Task: estimate the optB88-vdW//rev-vdW-DF2 result for the reaction MoO2Cl2* + Si(CH3)3* → MoO2Cl* + SiCl(CH3)3* on Mo(110) (remark: this method puts whole depositions too far uphill).
Answer: ΔrE for separately adsorbed species 1.05 eV